Simulation summary

compound & space group & method & result \\
\hline
Pd$_{3}$NiMn & #63 & r²SCAN + SOC & m$_{orb}$(Mn) for M ∥ b 0.016 μ_B; Mn orbital magnetic moment (spin quantization axis along c) 0.014 μ_B; Ni orbital magnetic moment (spin quantization axis along c) 0.071 μ_B \\
Ir$_{2}$RhNi$_{3}$ & #70 & r²SCAN + SOC & μ$_{orb}$ of Rh (spins ∥ a) 0.019 μ_B; Rh orbital magnetic moment (spin quantization axis along c) 0.020 μ_B \\
Fe3Ni2Pd & Cmmm & r²SCAN + SOC & Pd orbital magnetic moment (spin quantization axis along c) 0.029 μ_B; μ$_{orb}$ of Pd (spins ∥ a) 0.030 μ_B \\
ZrMn$_{2}$Li$_{3}$Se$_{6}$ & #12 & r²SCAN + SOC & orbital magnetic moment of manganese with spins along [0.76 0 1] 0.020 μ_B; orbital magnetic moment of zirconium with spins along [0.76 0 1] 0.003 μ_B; orbital magnetic moment of manganese with spins along [1 0 −0.54] 0.018 μ_B; orbital magnetic moment of zirconium with spins along [1 0 −0.54] -0.001 μ_B \\
Ga$_{2}$Ru$_{3}$Y & #191 & r²SCAN + SOC & Y orbital magnetic moment (spin quantization axis along c) -0.010 μ_B; Ru orbital magnetic moment (spin quantization axis along c) 0.069 μ_B; Ga orbital magnetic moment (spin quantization axis along c) -0.001 μ_B; μ$_{orb}$ of Y (spins ∥ a) -0.015 μ_B; μ$_{orb}$ of Ru (spins ∥ a) 0.061 μ_B; μ$_{orb}$ of Ga (spins ∥ a) -0.004 μ_B \\
Ti3V2O9 & C2/c & r²SCAN + SOC & orbital magnetic moment of vanadium with spins along [−0.28 0 1] -0.032 μ_B \\
ZnRh$_{2}$Ni$_{2}$ & #12 & r²SCAN + SOC & Ni orbital moment for magnetization along [401] 0.046 μ_B; Rh orbital moment for magnetization along [401] 0.025 μ_B; m$_{orb}$(Rh) for M ∥ b 0.041 μ_B \\
Mn(IO3)2 & P21 & r²SCAN + SOC & orbital magnetic moment of manganese with spins along [1 0 0.34] 0.003 μ_B; Mn orbital moment for magnetization along [1 0 $\bar{1}$] 0.003 μ_B \\
CrMoP & #62 & r²SCAN + SOC & m$_{orb}$(Cr) for M ∥ b 0.015 μ_B; μ$_{orb}$ of Cr (spins ∥ a) 0.013 μ_B \\
MnV$_{2}$Ge & #40 & r²SCAN + SOC & μ$_{orb}$ of Mn (spins ∥ a) 0.018 μ_B; Mn orbital magnetic moment (spin quantization axis along c) 0.019 μ_B \\
TiNiRhPt & Pmmm & r²SCAN + SOC & m$_{orb}$(Rh) for M ∥ b 0.019 μ_B; m$_{orb}$(Pt) for M ∥ b 0.025 μ_B \\
MnCaBr$_{4}$ & #12 & r²SCAN + SOC & m$_{orb}$(Mn) for M ∥ b 0.012 μ_B; Mn orbital moment for magnetization along [301] 0.013 μ_B \\
C$_{15}$H$_{11}$Br$_{2}$MnN$_{3}$ & #15 & r²SCAN + SOC & Mn orbital moment for magnetization along [3 0 $\bar{2}$] 0.012 μ_B; Br orbital moment for magnetization along [3 0 $\bar{2}$] 0.002 μ_B; m$_{orb}$(Mn) for M ∥ b 0.007 μ_B; m$_{orb}$(Br) for M ∥ b 0.002 μ_B \\
rhombohedral Tl$_{2}$Zn$_{3}$TcF$_{12}$ & R-3m & r²SCAN + SOC & Tc orbital magnetic moment (spin quantization axis along c) -0.053 μ_B; μ$_{orb}$ of Tc (spins ∥ a) -0.052 μ_B \\
NaCoF6 & R-3m & r²SCAN + SOC & Co orbital magnetic moment (spin quantization axis along c) 0.013 μ_B \\
IrNi$_{8}$ & #139 & r²SCAN + SOC & Ir orbital magnetic moment (spin quantization axis along c) 0.160 μ_B; μ$_{orb}$ of Ir (spins ∥ a) 0.168 μ_B \\
CoFe$_{2}$ & #12 & r²SCAN + SOC & orbital magnetic moment of cobalt with spins along [0.77 0 1] 0.072 μ_B \\
Ir$_{3}$Co & #123 & r²SCAN + SOC & μ$_{orb}$ of Co (spins ∥ a) 0.089 μ_B \\
Pt$_{12}$Mn$_{3}$Ti & #123 & r²SCAN + SOC & Ti orbital magnetic moment (spin quantization axis along c) 0.002 μ_B; μ$_{orb}$ of Ti (spins ∥ a) 0.004 μ_B \\
RuCo$_{3}$Zr$_{4}$ & #47 & r²SCAN + SOC & μ$_{orb}$ of Ru (spins ∥ a) 0.008 μ_B \\
Zn$_{4}$Ag$_{2}$Mn & #65 & r²SCAN + SOC & Mn orbital magnetic moment (spin quantization axis along c) 0.008 μ_B; μ$_{orb}$ of Mn (spins ∥ a) 0.008 μ_B \\
SnPd$_{4}$Mn & #12 & r²SCAN + SOC & orbital magnetic moment of manganese with spins along [1 0 0.91] 0.015 μ_B; m$_{orb}$(Mn) for M ∥ b 0.016 μ_B \\
RuCo$_{3}$Y$_{2}$ & #166 & r²SCAN + SOC & Y orbital magnetic moment (spin quantization axis along c) -0.013 μ_B; Ru orbital magnetic moment (spin quantization axis along c) 0.042 μ_B; μ$_{orb}$ of Y (spins ∥ a) -0.011 μ_B; μ$_{orb}$ of Ru (spins ∥ a) 0.038 μ_B \\
VLiSi$_{2}$O$_{6}$ clinopyroxene & #15 & r²SCAN + SOC & orbital magnetic moment of vanadium with spins along [1 0 −0.54] -0.038 μ_B \\